Calculated properties

compound & space group & system & functional & result \\
\hline
Cs2RbInBiAs & Ima2 & (141) surface & r²SCAN+rVV10 & E_surf 0.28 J/m² \\
BaRe₂C₂ & I4/mmm & - & DFT-r2SCAN & total magnetic moment per atom 0.00 μ_B/atom \\